Simulation summary

rev-vdW-DF2//r2SCAN+rVV10 run on TiN (100), bare, reaction [C4H9S]* + Ru(EtCp)(dmpd) → dmpd* + [C4H9S]Ru(EtCp) (Ru(EtCp)(dmpd) = (2,4-dimethylpentadienyl)(ethylcyclopentadienyl)ruthenium) at a full inhibitor layer of butanethiol (bound by BuSH → C4H9S* + ½ H2; 5.6 per nm²), 1.78 nm² surface unit cell (remark: not checked against measurements; from a constrained structure, not a true saddle; the reference layer relaxed to a lower form) finished: ETS relative to the separated reactants = 8.37 eV, ETS − EIS, with the adsorbed state as initial state (IS) = 8.77 eV